compound	theory	remark	computed gap with tail states [eV]
amorphous AlYOx (Al:Y = 66:34)	hybrid DFT (HSE06)	a learned potential made the glass	5.27
amorphous silicon oxynitride (SiO1.172N0.552)	hybrid DFT (HSE06)	a learned potential made the glass	4.53
amorphous Al0.7Ta0.21Si0.09Ox	hybrid DFT (HSE06)	a learned potential made the glass	5.21
amorphous silica	hybrid DFT (HSE06)	a learned potential made the glass	7.14
amorphous Mg60Al32Si8 oxide	hybrid DFT (HSE06)	a learned potential made the glass	4.64